zinc-blende GeSi, Ca-on-Si substitution (Ca(Si)), modeled as ordered, 1 x 10^20 uncharged defects per cm^3, with off-centering of the calcium atom by PBEsol (partly with r²SCAN force constants) + T-matrix and Boltzmann transport (remark: the same calculation in r2SCAN missed its lab check; rough, as its electronic state depends on the k-points; the real, disordered material conducts heat much less well; rough, as an atom is too loosely held to be harmonic; rough, as it relaxed to another structure than r2SCAN's; that move may be an artifact of one k-point; rough, as its distortion may be an artifact of one k-point; sensitive to a small gap between the defect's levels) → relative reduction in κph (300 K) 82 %, added lattice thermal resistivity Δ(1/κL) at 300 K 41 m K/kW
GaN, Al-on-Ga substitution (Al(Ga)), uncharged defects at 1E20/cm3, mean over crystal directions by HSE06 (partly with r²SCAN force constants) + T-matrix and Boltzmann transport (remark: the same calculation in r2SCAN missed its lab check) → relative reduction in κph (300 K) 26 %, added lattice thermal resistivity Δ(1/κL) at 300 K 1.4 m K/kW
Ge, substitutional Te atom (Te(Ge)), charge state +2, free-carrier scattering neglected, defect concentration 1 × 10²⁰ cm⁻³ by HSE06 (partly with r²SCAN force constants) + T-matrix and Boltzmann transport (remark: the same calculation in r2SCAN missed its lab check on dopants that give free carriers; from a small supercell, whose images affect the defect strongly) → relative reduction in κph (300 K) 28 %, added lattice thermal resistivity Δ(1/κL) at 300 K 5.8 m K/kW
GaAs, Sb-on-Ga substitution (Sb(Ga)), charge state +1, 1 unpaired electron, free-carrier scattering neglected, defect concentration 1 × 10²⁰ cm⁻³ by PBEsol (partly with r²SCAN force constants) + T-matrix and Boltzmann transport (remark: the same calculation in r2SCAN missed its lab check on dopants that give free carriers; the defect's scattering is probably a little low; leaves out scattering by the defect's spin or reorientation; from a small supercell, whose images affect the defect strongly) → relative reduction in κph (300 K) 48 %, added lattice thermal resistivity Δ(1/κL) at 300 K 26 m K/kW
alpha-Al2O3 (space group R-3c), Mn-on-Al substitution (Mn(Al)), isotropic average, defect density 1e20 cm-3, +1 charge state, 3 unpaired spins, electron-phonon scattering not included by PBEsol (partly with r²SCAN force constants) + T-matrix and Boltzmann transport (remark: the same calculation in r2SCAN missed its lab check on dopants that give free carriers; the defect's scattering is probably a little low; leaves out scattering by the defect's spin or reorientation) → relative reduction in κph (300 K) 8.3 %, added lattice thermal resistivity Δ(1/κL) at 300 K 2.5 m K/kW
ZnO, As-on-Zn substitution (As(Zn)), q = +1, defect density 1×10²⁰ cm⁻³, without phonon-carrier scattering, orientational average by r²SCAN + T-matrix and Boltzmann transport (remark: this method missed its lab check on dopants that give free carriers; the defect's scattering is probably a little low) → relative reduction in κph (300 K) 49 %, added lattice thermal resistivity Δ(1/κL) at 300 K 20 m K/kW
zinc-blende BP (space group F-43m), W-on-B substitution (W(B)), defect density 1e20 cm-3, +1 charge state, 2 unpaired spins, electron-phonon scattering not included by PBEsol (partly with r²SCAN force constants) + T-matrix and Boltzmann transport (remark: the same calculation in r2SCAN missed its lab check on dopants that give free carriers; leaves out scattering by the defect's spin or reorientation; from a small supercell, whose images affect the defect strongly) → relative reduction in κph (300 K) 79 %, added lattice thermal resistivity Δ(1/κL) at 300 K 7.4 m K/kW
diamond (C), substitutional Ba atom (Ba(C)), defect conc. 1E20/cm³, charge 0 by PBEsol (partly with r²SCAN force constants) + T-matrix and Boltzmann transport (remark: the same calculation in r2SCAN missed its lab check; from a small supercell, whose images affect the defect strongly) → relative reduction in κph (300 K) 84 %, added lattice thermal resistivity Δ(1/κL) at 300 K 2.3 m K/kW
4H-SiC (space group P63mc), N-on-C substitution (N(C)), 4H polytype, C(h) site, q = +1, no phonon-carrier scattering, defect concentration 1×10²⁰ cm⁻³, directionally averaged by r²SCAN + T-matrix and Boltzmann transport (remark: this method missed its lab check on dopants that give free carriers; the defect's scattering is probably a little low) → relative reduction in κph (300 K) 3.7 %, added lattice thermal resistivity Δ(1/κL) at 300 K 0.090 m K/kW
α-Ga2O3 (space group R-3c), P-on-Ga substitution (P(Ga)), q = +2, defect density 1×10²⁰ cm⁻³, without phonon-carrier scattering, orientational average by PBEsol (partly with r²SCAN force constants) + T-matrix and Boltzmann transport (remark: the same calculation in r2SCAN missed its lab check on dopants that give free carriers; the defect's scattering is probably a little low) → relative reduction in κph (300 K) 8.0 %, added lattice thermal resistivity Δ(1/κL) at 300 K 5.7 m K/kW
ZnSe, Sn-on-Zn substitution (Sn(Zn)), charge state +2, free-carrier scattering neglected, defect concentration 1 × 10²⁰ cm⁻³ by PBEsol (partly with r²SCAN force constants) + T-matrix and Boltzmann transport (remark: the same calculation in r2SCAN missed its lab check on dopants that give free carriers; the defect's scattering is probably a little low; the change in the bonds probably reaches beyond the atoms calculated) → relative reduction in κph (300 K) 18 %, added lattice thermal resistivity Δ(1/κL) at 300 K 12 m K/kW
AlN, Sc-on-Al substitution (Sc(Al)), uncharged defects at 1E20/cm3, mean over crystal directions by r²SCAN + T-matrix and Boltzmann transport (remark: this method missed its lab check) → relative reduction in κph (300 K) 42 %, added lattice thermal resistivity Δ(1/κL) at 300 K 2.1 m K/kW
beta-Si3N4 (space group P63/m), vanadium-on-Si substitution, isotropic average, defect density 1e20 cm-3, -1 charge state, 2 unpaired spins, electron-phonon scattering not included by HSE06 (partly with r²SCAN force constants) + T-matrix and Boltzmann transport (remark: the same calculation in r2SCAN missed its lab check on dopants that give free carriers; the defect's scattering is probably a little low; leaves out scattering by the defect's spin or reorientation; this method makes the pure crystal's conductivity far too high; a defect's relative effect may be much too large) → relative reduction in κph (300 K) 58 %
cubic BAs (space group F-43m), Cr-on-B substitution (Cr(B)), neutral defect with 3 unpaired electrons, concentration 1 × 10²⁰ cm⁻³ by r²SCAN + T-matrix and Boltzmann transport (remark: this method missed its lab check; leaves out scattering by the defect's spin or reorientation; rough, as an atom is too loosely held to be harmonic) → relative reduction in κph (300 K) 96 %, added lattice thermal resistivity Δ(1/κL) at 300 K 15 m K/kW
GaInZnO4 (space group R3m), Y-on-Zn substitution (Y(Zn)), ordered structure, charge state +1, phonon-carrier scattering neglected, defect concentration 1×10²⁰ cm⁻³, directionally averaged by HSE06 (partly with r²SCAN force constants) + T-matrix and Boltzmann transport (remark: the same calculation in r2SCAN missed its lab check on dopants that give free carriers; the defect's scattering is probably a little low; the real, disordered material conducts heat much less well; probably a little high, from the phonon mesh) → relative reduction in κph (300 K) 17 %, added lattice thermal resistivity Δ(1/κL) at 300 K 7.8 m K/kW
monoclinic HfO2 (space group P21/c), Ta-on-Hf substitution (Ta(Hf)), q = +1, defect density 1×10²⁰ cm⁻³, without phonon-carrier scattering, orientational average by PBEsol (partly with r²SCAN force constants) + T-matrix and Boltzmann transport (remark: the same calculation in r2SCAN missed its lab check on dopants that give free carriers; the defect's scattering is probably a little low; the change in the bonds probably reaches beyond the atoms calculated; the host's anharmonic force constants fit less well than usual) → relative reduction in κph (300 K) 2.0 %, added lattice thermal resistivity Δ(1/κL) at 300 K 1.5 m K/kW
c-In2O3, Rh-on-In substitution (Rh(In)), 1 × 10²⁰ cm⁻³ neutral defects on S6 indium sites by PBEsol (partly with r²SCAN force constants) + T-matrix and Boltzmann transport (remark: the same calculation in r2SCAN missed its lab check) → relative reduction in κph (300 K) 4.0 %, added lattice thermal resistivity Δ(1/κL) at 300 K 3.3 m K/kW
InP, F-on-P substitution (F(P)), charge state 0, off-center F resembling a vacancy-interstitial pair, defect density 1e20 cm⁻³ by PBEsol (partly with r²SCAN force constants) + T-matrix and Boltzmann transport (remark: the same calculation in r2SCAN missed its lab check; rough, as an atom is too loosely held to be harmonic) → relative reduction in κph (300 K) 76 %, added lattice thermal resistivity Δ(1/κL) at 300 K 61 m K/kW
GaSb, B-on-Sb substitution (B(Sb)), charge state -2, free-carrier scattering neglected, defect concentration 1 × 10²⁰ cm⁻³ by PBEsol (partly with r²SCAN force constants) + T-matrix and Boltzmann transport (remark: the same calculation in r2SCAN missed its lab check on dopants that give free carriers; the defect's scattering is probably a little low; the host's gap nearly or wholly closes in this functional) → relative reduction in κph (300 K) 37 %, added lattice thermal resistivity Δ(1/κL) at 300 K 20 m K/kW
MgO, Sb-on-Mg substitution (Sb(Mg)), charge state +3, free-carrier scattering neglected, defect concentration 1 × 10²⁰ cm⁻³ by r²SCAN + T-matrix and Boltzmann transport (remark: this method missed its lab check on dopants that give free carriers; the defect's scattering is probably a little low) → relative reduction in κph (300 K) 33 %, added lattice thermal resistivity Δ(1/κL) at 300 K 9.0 m K/kW
Si, substitutional Y atom (Y(Si)), off-centre Y configuration, q = +1, n_def = 1 × 10^20 cm^-3, phonon–electron scattering omitted by r²SCAN + T-matrix and Boltzmann transport (remark: this method missed its lab check on dopants that give free carriers; rough, as its electronic state depends on the k-points; sensitive to a small gap between the defect's levels) → relative reduction in κph (300 K) 67 %, added lattice thermal resistivity Δ(1/κL) at 300 K 13 m K/kW
wurtzite InN (space group P63mc), interstitial H, charge +1, no free-carrier scattering, 1e20 defects/cm³, averaged over directions by PBEsol (partly with r²SCAN force constants) + T-matrix and Boltzmann transport (remark: the same calculation in r2SCAN missed its lab check on dopants that give free carriers; the defect's scattering is probably a little low; from a small supercell, whose images affect the defect strongly; the host's gap nearly or wholly closes in this functional; rough, as an atom is too loosely held to be harmonic) → relative reduction in κph (300 K) 47 %, added lattice thermal resistivity Δ(1/κL) at 300 K 7.8 m K/kW
AlSb, O in an interstitial position (O(i)), charge state -2, free-carrier scattering neglected, defect concentration 1 × 10²⁰ cm⁻³ by HSE06 (partly with r²SCAN force constants) + T-matrix and Boltzmann transport (remark: the same calculation in r2SCAN missed its lab check on dopants that give free carriers; the defect's scattering is probably a little low) → relative reduction in κph (300 K) 71 %, added lattice thermal resistivity Δ(1/κL) at 300 K 36 m K/kW